At the r2SCAN meta-GGA level, InPbO₃ (space group P3̄1m) shows a mass density of 6.647 g/cm3, a mean nearest-neighbour (NN) spacing of 2.109 Å, a length of lattice vector a of 5.580 Å, a unit-cell edge length c of 6.856 Å and an average nearest-neighbor distance at the 6-coordinate In site of 2.161 Å.
According to DFT (PBEsol), NaAcSbH (space group P6̄m2) has a mass density of 6.776 g/cm3, a mean nearest-neighbour (NN) spacing of 2.528 Å and an average Na nearest-neighbor distance of 2.279 Å.
According to r2SCAN meta-GGA, BaAgGaSn2 (space group I4mm) has a mass density of 6.886 g/cm3, a mean nearest-neighbour (NN) spacing of 2.901 Å, a length of lattice vector a of 4.801 Å, a unit-cell edge length c of 11.56 Å and an average nearest-neighbor distance at the 5-coordinate Ag site of 2.806 Å.
At the DFT (PBEsol) level, NbNiPt (space group C2/c) shows a mass density of 13.53 g/cm3, a mean nearest-neighbour (NN) spacing of 2.667 Å, a length of lattice vector a of 4.695 Å, a unit-cell edge length b of 8.134 Å, a unit-cell edge length c of 4.741 Å and a cell angle beta (conventional cell) of 109.9 degrees.
According to r2SCAN meta-GGA, YAuIn (space group P6̄2m) has a mass density of 9.722 g/cm3, a mean nearest-neighbour (NN) spacing of 2.925 Å, a length of lattice vector a of 7.674 Å, a unit-cell edge length c of 4.026 Å and a mean first-shell distance ⟨R⟩ for the Au site of 2.969 Å. Experiment gives it a = 7.684, c = 3.909 Å (Fe2P type, sample contained a second phase, X-ray powder diffraction).
At the r2SCAN meta-GGA level, MgCd₂HgSe₄ (space group Amm2) shows a mass density of 5.604 g/cm3, a mean nearest-neighbour (NN) spacing of 2.622 Å, a length of lattice vector a of 4.322 Å, a unit-cell edge length b of 8.612 Å, a unit-cell edge length c of 12.19 Å and an average nearest-neighbor distance at the 4-coordinate Se site of 2.642 Å.
According to r2SCAN meta-GGA, NiSn₂ (space group I4/mcm) has a mass density of 8.731 g/cm3, a mean nearest-neighbour (NN) spacing of 2.749 Å, a length of lattice vector a of 6.375 Å, a unit-cell edge length c of 5.544 Å and an average nearest-neighbor distance at the 10-coordinate Ni site of 2.753 Å.
At the r2SCAN meta-GGA level, BeZn₃Se₃Te (space group P3m1) shows a mass density of 5.183 g/cm3, a mean nearest-neighbour (NN) spacing of 2.399 Å, a length of lattice vector a of 3.998 Å, a unit-cell edge length c of 13.19 Å and an average nearest-neighbor distance at the 4-coordinate Be site of 2.359 Å.
According to r²SCAN+D3(BJ), HfSn₂S₄Se₂ (space group P3̄m1) has a mass density of 5.423 g/cm3, a mean nearest-neighbour (NN) spacing of 2.596 Å, a length of lattice vector a of 3.703 Å, a unit-cell edge length c of 18.11 Å and an average nearest-neighbor distance at the 6-coordinate Sn site of 2.630 Å.
At the HSE06 hybrid DFT level, SrPb₄Se₅ (space group Immm) shows a mass density of 7.325 g/cm3, a mean nearest-neighbour (NN) spacing of 3.090 Å, a length of lattice vector a of 4.381 Å, a unit-cell edge length b of 6.189 Å, a unit-cell edge length c of 21.93 Å and an average nearest-neighbor distance at the 6-coordinate Pb site of 3.095 Å.
At the DFT (PBEsol) level, Cs₂K₂GaI₅ (space group C2) shows a mass density of 3.728 g/cm3, a mean nearest-neighbour (NN) spacing of 3.376 Å, a length of lattice vector a of 15.85 Å, a unit-cell edge length b of 7.336 Å, a unit-cell edge length c of 11.25 Å and a cell angle beta (conventional cell) of 134.4 degrees.
According to r2SCAN meta-GGA, MgZn₃S₂Se₂ (space group R3m) has a mass density of 5.136 g/cm3, a mean nearest-neighbour (NN) spacing of 2.588 Å, a length of lattice vector a of 3.700 Å, a unit-cell edge length c of 36.21 Å and an average nearest-neighbor distance at the 6-coordinate Zn site of 2.603 Å.